Task: estimate the r2SCAN result for MAB phase AlMn2B2.
Answer: α_V/3 at 300 K (r2SCAN, full QHA) 12.9 ×10⁻⁶ K⁻¹, fraction of the positive contribution to thermal expansion canceled by modes with negative Grüneisen parameters at 300 K (r2SCAN) 0.00 %, lowest linear thermal expansion coefficient in any direction at 300 K (r2SCAN) 7.6 ×10⁻⁶ K⁻¹ and maximum directional CTE α_max (r2SCAN, 300 K) 21.0 ×10⁻⁶ K⁻¹

Task: estimate the r2SCAN result for Sn3ZnBa [I4mm].
Answer: total magnetic moment per atom 0.00 μB per atom

Q: What does vdW-DF3-opt2 give for InGeSe [R-3m]?
A: The ρ is 5.33 g/cc, the energy relative to the most stable decomposition products is 9 meV per atom and the DOS(E_F) is 0.00 per eV per atom.

Task: estimate the the spin-polarised Bethe-Salpeter equation (on G0W0's levels from HSE06) result for RuSrO4 [I4_1/a].
Answer: BSE energy of the first d-d exciton 1.40 eV

Task: estimate the r2SCAN+DMFT at 600 K with a fixed double counting result for Co8TaZr3 [R3m] (remark: with mostly assumed scattering).
Answer: paramagnetic DMFT electronic thermal conductivity at 600 K 24.0 W/(m·K)

Q: What does r2SCAN+rVV10 give for InGeTe3(10-13) surface [P-31m]?
A: The surface energy σ is 0.24 J/m^2.

Task: estimate the r2SCAN+rVV10 result for AlMn4V3 [Pmmm].
Answer: ρ 6.21 g/cc, energy relative to the most stable decomposition products 10 meV per atom, cohesion energy 4.34 eV/atom and DOS(E_F) 0.36 per eV per atom

Task: estimate the r2SCAN+U result for MnNiP2O7 [C2].
Answer: modulus of rigidity 58 GPa and modulus of elasticity in tension 152 GPa

Task: estimate the r2SCAN with the coupling to phonons result for V3TcB4 [Pmm2].
Answer: r2SCAN electronic specific heat coefficient γ, including any spin-orbit correction 11.63 mJ/(mol K²)

Task: estimate the r2SCAN result for Sc2BaF8 [C2/m].
Answer: ε_elec from r2SCAN 2.69

Task: estimate the r2SCAN result for RhMg2Pr [Cmcm].
Answer: bulk elastic modulus 62 GPa

Q: What does r2SCAN+rVV10, at 300 K with vibrations give for Sn4KSe8 [R-3m]?
A: The V(300 K) from r2SCAN with phonon contributions is 32.52 Å³/atom.

Q: What does HSE06 with spin-orbit coupling give for Bi2SbTe3 [P-3m1]?
A: The signed inversion gap at the HSE06 level (positive if normal, negative if inverted) is -0.57 eV, the HSE06 band gap including spin–orbit coupling is 0.00 eV and the topologically nontrivial band gap calculated with HSE06 is 0.00 eV.

Q: What does r2SCAN+U give for Ti2GdNaO6 [Pmn2_1]?
A: The cell volume per atom is 11.1 Å³/atom.

Q: What does HSE06 give for GaInZnCu2Se5 [C222_1]?
A: The cell volume per atom is 23.4 Å³/atom.

Q: What does r2SCAN give for Nb2ZrC3 [P-3m1]?
A: The cell volume per atom is 11.8 Å³/atom.

Q: What does a thermal average over PBEsol's bands (fitted to HSE06's) give for MgZnS2 [P-4m2]?
A: The electron conductivity mass m*_c from the HSE06 band structure is 0.245 mₑ.

Q: What does HSE06 give for Zr3GeO8 [I-42m]?
A: The calculated band gap is 5.73 eV.

Task: estimate the r2SCAN+rVV10 result for Rb2PtSb [Cmcm].
Answer: ρ 6.04 g/cc, energy relative to the most stable decomposition products 54 meV per atom, cohesion energy 3.05 eV/atom and DOS(E_F) 0.38 per eV per atom

Q: What does r2SCAN give for AlCu3Se4 [I-42m]?
A: The formation enthalpy is -0.48 eV/atom.

Q: What does r2SCAN give for the (111) surface of Zr2Be2Tl [Cmmm]?
A: The surface energy σ is 1.89 J/m^2.

Task: estimate the r2SCAN result for the (110) surface of PdS2 [C2/c].
Answer: surface energy σ 0.63 J/m^2

Task: estimate the r2SCAN with independent particles and HSE06's gap, at long wavelengths result for chalcopyrite ZnSiAs2 (gap: HSE06, wavelength: 589, thickness: 500).
Answer: zero-frequency IPA refractive index n(0) 3.206 and zero-frequency birefringence at the independent-particle level 0.017
In the lab, it shows a refractive index of 3.19 (chalcopyrite, at 10600 nm).

Task: estimate the r2SCAN, from the Fermi surface result for AlNb4C3 [P6_3/mmc].
Answer: average Drude plasma frequency 3.08 eV